Compound; Symmetry; Method; Remark; Result
YbCuBi; P6₃mc; r²SCAN with spin–orbit coupling; The undoped crystal's own electrons and holes change the coefficient by 10 μV/K or more up to 10²¹ per cm³ at 300 K, up to 10²¹ at 600 K and up to 10²¹ at 900 K, and the second set's often at heavier doping and lower temperature too. Those values, of which some even have their sign reversed, hang on the overlap, and on giving electrons and holes the same relaxation time. r2SCAN can close a real gap. HSE06 gives these bands no gap; "intrinsic carrier density at room temperature 7.7e+20 per cm³; intrinsic carrier density at 600 K 1.4e+21 per cm³; intrinsic carrier density at 900 K 2.1e+21 per cm³"
PbS₂; Pa3̄; r²SCAN with spin–orbit coupling; The undoped crystal's own electrons and holes change the coefficient by 10 μV/K or more up to 10¹⁹ per cm³ at 900 K, and the second set's often at heavier doping and lower temperature too. Those values hang on the gap, and on giving electrons and holes the same relaxation time. r2SCAN usually makes a gap too narrow. HSE06 gives these bands a gap of 1.00 eV; "intrinsic carrier density at 600 K 1e+17 per cm³; intrinsic carrier density at 900 K 2.3e+18 per cm³"
Al₂CO; R3̄m; r²SCAN with spin–orbit coupling; The undoped crystal's own electrons and holes change the coefficient by 10 μV/K or more up to 10¹⁸ per cm³ at 900 K, and the second set's often at heavier doping and lower temperature too. Those values hang on the gap, and on giving electrons and holes the same relaxation time. r2SCAN usually makes a gap too narrow. HSE06 gives these bands a gap of 1.76 eV; intrinsic carrier density at 900 K 4.4e+16 per cm³
Cd₂BeO₃; Cmc2₁; r²SCAN with spin–orbit coupling; The undoped crystal's own electrons and holes change the coefficient by 10 μV/K or more up to 10¹⁸ per cm³ at 900 K, and the second set's often at heavier doping and lower temperature too. Those values hang on the gap, and on giving electrons and holes the same relaxation time. r2SCAN usually makes a gap too narrow. HSE06 gives these bands a gap of 2.15 eV; intrinsic carrier density at 900 K 7.3e+16 per cm³
rutile PtO₂; -; r²SCAN with spin–orbit coupling; The undoped crystal's own electrons and holes change the coefficient by 10 μV/K or more up to 10²¹ per cm³ at 300 K, up to 10²¹ at 600 K and up to 10²¹ at 900 K, and the second set's often at heavier doping and lower temperature too. Those values, of which some even have their sign reversed, hang on the overlap, and on giving electrons and holes the same relaxation time. r2SCAN can close a real gap. HSE06 gives these bands a gap of 0.74 eV; "intrinsic carrier density at room temperature 6e+20 per cm³; intrinsic carrier density at 600 K 8.1e+20 per cm³; intrinsic carrier density at 900 K 1.2e+21 per cm³"
SmMgTl; P6̄2m; HSE06 hybrid DFT; -; "intrinsic carrier density at room temperature 1.6e+20 per cm³; intrinsic carrier density at 600 K 2e+20 per cm³; intrinsic carrier density at 900 K 2.6e+20 per cm³"
La₂HfN₂Se₂; I4/mmm; HSE06 with spin–orbit coupling; -; intrinsic carrier density at 900 K 2.8e+15 per cm³
InS; I4/mmm; HSE06 with spin–orbit coupling; -; "intrinsic carrier density at room temperature 8.7e+13 per cm³; intrinsic carrier density at 600 K 1.2e+17 per cm³; intrinsic carrier density at 900 K 1.8e+18 per cm³"
Cu2AuSbS4; I-42m; HSE06 with spin–orbit coupling; -; "intrinsic carrier density at room temperature 7.4e+15 per cm³; intrinsic carrier density at 600 K 6.6e+17 per cm³; intrinsic carrier density at 900 K 5.1e+18 per cm³"
NaTl-type LiGa; -; r²SCAN with spin–orbit coupling; The undoped crystal's own electrons and holes change the coefficient by 10 μV/K or more up to 10²⁰ per cm³ at 300 K, up to 10²⁰ at 600 K and up to 10²⁰ at 900 K, and the second set's often at heavier doping and lower temperature too. Those values, of which some even have their sign reversed, hang on the overlap, and on giving electrons and holes the same relaxation time. r2SCAN can close a real gap. HSE06 gives these bands no gap; "intrinsic carrier density at room temperature 2.2e+20 per cm³; intrinsic carrier density at 600 K 2.7e+20 per cm³; intrinsic carrier density at 900 K 3.5e+20 per cm³"
Cd4BeSe5; I-4; r²SCAN with spin–orbit coupling; -; intrinsic carrier density at 900 K 4.4e+15 per cm³
Ag2TeS; Cmc21; r²SCAN with spin–orbit coupling; The undoped crystal's own electrons and holes change the coefficient by 10 μV/K or more up to 10²⁰ per cm³ at 300 K, up to 10²⁰ at 600 K and up to 10²¹ at 900 K, and the second set's often at heavier doping and lower temperature too. Those values, of which some even have their sign reversed, hang on the overlap, and on giving electrons and holes the same relaxation time. r2SCAN can close a real gap. HSE06 gives these bands no gap; "intrinsic carrier density at room temperature 3e+20 per cm³; intrinsic carrier density at 600 K 3.3e+20 per cm³; intrinsic carrier density at 900 K 3.7e+20 per cm³"
CuMgInTe₃; Cm; HSE06 with spin–orbit coupling; -; "intrinsic carrier density at 600 K 8.7e+13 per cm³; intrinsic carrier density at 900 K 1.3e+16 per cm³"
CuBe2GaTe4; I-42m; HSE06 with spin–orbit coupling; -; intrinsic carrier density at 900 K 5.6e+15 per cm³
cubic Na3PSe4; I-43m; r²SCAN with spin–orbit coupling; -; intrinsic carrier density at 900 K 9.5e+15 per cm³
CaAu₂SnSe₄; I222; r²SCAN with spin–orbit coupling; -; "intrinsic carrier density at 600 K 1.5e+14 per cm³; intrinsic carrier density at 900 K 2.6e+16 per cm³"
PbHfS₃; Pnma; HSE06 with spin–orbit coupling; -; intrinsic carrier density at 900 K 6.3e+14 per cm³
Tb2SnS5; Pbam; r²SCAN with spin–orbit coupling; The undoped crystal's own electrons and holes change the coefficient by 10 μV/K or more up to 10¹⁹ per cm³ at 600 K and up to 10²⁰ at 900 K, and the second set's often at heavier doping and lower temperature too. Those values, of which some even have their sign reversed, hang on the gap, and on giving electrons and holes the same relaxation time. r2SCAN usually makes a gap too narrow. In the DFT code and without spin-orbit coupling, HSE06 gives these bands a gap of 0.93 eV; "intrinsic carrier density at room temperature 1.9e+15 per cm³; intrinsic carrier density at 600 K 6e+17 per cm³; intrinsic carrier density at 900 K 5.7e+18 per cm³"
BaCu2SiTe4; I222; r²SCAN with spin–orbit coupling; The undoped crystal's own electrons and holes change the coefficient by 10 μV/K or more up to 10¹⁹ per cm³ at 300 K, up to 10¹⁹ at 600 K and up to 10²⁰ at 900 K, and the second set's often at heavier doping and lower temperature too. Those values, of which some even have their sign reversed, hang on the gap, and on giving electrons and holes the same relaxation time. r2SCAN usually makes a gap too narrow. HSE06 gives these bands a gap of 0.59 eV; "intrinsic carrier density at room temperature 1.1e+18 per cm³; intrinsic carrier density at 600 K 7.1e+18 per cm³; intrinsic carrier density at 900 K 1.8e+19 per cm³"
La₂Ru₃Ge₅; Ibam; HSE06 with spin–orbit coupling; -; "intrinsic carrier density at room temperature 1.6e+20 per cm³; intrinsic carrier density at 600 K 2.7e+20 per cm³; intrinsic carrier density at 900 K 4.5e+20 per cm³"
NbRuP; Pnma; r²SCAN with spin–orbit coupling; The undoped crystal's own electrons and holes change the coefficient by 10 μV/K or more up to 10²¹ per cm³ at 300 K, up to 10²¹ at 600 K and up to 10²¹ at 900 K, and the second set's often at heavier doping and lower temperature too. Those values, of which some even have their sign reversed, hang on the overlap, and on giving electrons and holes the same relaxation time. r2SCAN can close a real gap. HSE06 gives these bands no gap; "intrinsic carrier density at room temperature 8.5e+20 per cm³; intrinsic carrier density at 600 K 1e+21 per cm³; intrinsic carrier density at 900 K 1.3e+21 per cm³"
CdZn₄Te₄S; Imm2; r²SCAN with spin–orbit coupling; -; intrinsic carrier density at 900 K 3.2e+15 per cm³
Zn₂PdO₄; Imma; r²SCAN with spin–orbit coupling; The undoped crystal's own electrons and holes change the coefficient by 10 μV/K or more up to 10¹⁸ per cm³ at 300 K, up to 10²⁰ at 600 K and up to 10²⁰ at 900 K, and the second set's often at heavier doping and lower temperature too. Those values, of which some even have their sign reversed, hang on the gap, and on giving electrons and holes the same relaxation time. r2SCAN usually makes a gap too narrow. HSE06 gives these bands a gap of 1.53 eV; "intrinsic carrier density at room temperature 1.9e+17 per cm³; intrinsic carrier density at 600 K 9e+18 per cm³; intrinsic carrier density at 900 K 5e+19 per cm³"
rock-salt GaN; Fm-3m; r²SCAN with spin–orbit coupling; The undoped crystal's own electrons and holes change the coefficient by 10 μV/K or more up to 10¹⁸ per cm³ at 900 K, and the second set's often at heavier doping and lower temperature too. Those values hang on the gap, and on giving electrons and holes the same relaxation time. r2SCAN usually makes a gap too narrow. HSE06 gives these bands a gap of 1.90 eV; intrinsic carrier density at 900 K 1.8e+17 per cm³
Cu2CdSnSeS3; Cm; HSE06 with spin–orbit coupling; -; "intrinsic carrier density at 600 K 1.9e+15 per cm³; intrinsic carrier density at 900 K 9.2e+16 per cm³"
AuGa₅Te₈; C2; r²SCAN with spin–orbit coupling; The undoped crystal's own electrons and holes change the coefficient by 10 μV/K or more up to 10¹⁸ per cm³ at 300 K, up to 10¹⁹ at 600 K and up to 10²⁰ at 900 K, and the second set's often at heavier doping and lower temperature too. Those values, of which some even have their sign reversed, hang on the gap, and on giving electrons and holes the same relaxation time. r2SCAN usually makes a gap too narrow. HSE06 gives these bands a gap of 0.44 eV; "intrinsic carrier density at room temperature 3.9e+17 per cm³; intrinsic carrier density at 600 K 5e+18 per cm³; intrinsic carrier density at 900 K 1.8e+19 per cm³"
HfZnPN; R3̄m; r²SCAN with spin–orbit coupling; The undoped crystal's own electrons and holes change the coefficient by 10 μV/K or more up to 10¹⁹ per cm³ at 600 K and up to 10²⁰ at 900 K, and the second set's often at heavier doping and lower temperature too. Those values hang on the gap, and on giving electrons and holes the same relaxation time. r2SCAN usually makes a gap too narrow. HSE06 gives these bands a gap of 0.78 eV; "intrinsic carrier density at room temperature 2.8e+16 per cm³; intrinsic carrier density at 600 K 2.7e+18 per cm³; intrinsic carrier density at 900 K 1.6e+19 per cm³"
AgBiTe2; R-3m; HSE06 with spin–orbit coupling; -; "intrinsic carrier density at room temperature 9.1e+17 per cm³; intrinsic carrier density at 600 K 1.6e+19 per cm³; intrinsic carrier density at 900 K 5.8e+19 per cm³"
tetragonal Ag₂HgI₄; -; r²SCAN with spin–orbit coupling; -; intrinsic carrier density at 900 K 1.2e+16 per cm³
CaBiO₃; R3; HSE06 with spin–orbit coupling; -; intrinsic carrier density at 900 K 1.2e+16 per cm³
WMoS₄; Amm2; HSE06 with spin–orbit coupling; -; intrinsic carrier density at 900 K 1.1e+16 per cm³
Ba₅Hf₄S₁₃; I4/mmm; r²SCAN with spin–orbit coupling; The undoped crystal's own electrons and holes change the coefficient by 10 μV/K or more up to 10¹⁹ per cm³ at 900 K, and the second set's often at heavier doping and lower temperature too. Those values hang on the gap, and on giving electrons and holes the same relaxation time. r2SCAN usually makes a gap too narrow. HSE06 gives these bands a gap of 1.37 eV; "intrinsic carrier density at 600 K 1.7e+16 per cm³; intrinsic carrier density at 900 K 5.5e+17 per cm³"